formula & theory & work of separation W_sep [J m-2] & minimum distance across the interface d_min [Å] & contact potential difference [eV] \\
\hline
cubic NbO(100) on a hexagonal YGa2(10-11) substrate & r2SCAN+rVV10 & 2.57 & 2.61 & -0.83 \\